DFT results

1. amorphous SiO2 with 4.1 OH/nm², band of the Si-O stretch of O bonded to Hf and Si (the higher in wavenumber of 2 such; one mode per cell) at the reacting site after the step O-H* + O-Hf(NEtMe)3* → (O)2Hf(NEtMe)2* + HNEtMe (earlier: Hf(NEtMe)4 binds at O-H and loses NEtMe as HNEtMe), lateral cell size 1.5 nm²: GGA-PBEsol (remark: not checked against measurements; one small patch, and a learned potential made the glass; the product may have lower forms; rough, from few k-points) absolute IR intensity A per cell (E ∥ surface, both directions summed) 77 km/mol
2. Si(111) covered with hydrogen except at the reacting site, band of the antisymmetric Si-Cl stretch of Cl bonded to Si (one mode per cell) at the reacting site after the step SiH2Cl2(g) → SiHCl2* + H* (at two neighbouring top atoms (bare Si and bare Si)), lateral cell size 1.2 nm²: GGA-PBEsol (remark: not checked against measurements; the product may have lower forms; rough, from few k-points) absolute IR intensity A per cell (E ∥ surface, both directions summed) 130 km/mol